Computed values

Calculations on rhombohedral Sc3Se2SF3 [R32] with DFT-r2SCAN yield a static dielectric constant of 48.5. Calculations on orthorhombic Al4GaP4As [Imm2] with PET-OMat-S (machine-learned potential) yield an elastic Debye temperature of 472.1 K. With DFT-HSE06, we obtain for rhombohedral In2Ga3P5 [R3m] a calculated band gap of 1.64 eV. In the lab, Ga0.6In0.4P (alloy, F-43m) shows an optical gap of 1.85 eV (continuous film 3-3.5 nm thick on GaP(111), made by In ion implantation and annealing, optical absorption edge extrapolation). With DFT-r2SCAN, we obtain for orthorhombic TiRuPtCu [Pmmm] a formation energy of -0.53 eV/atom.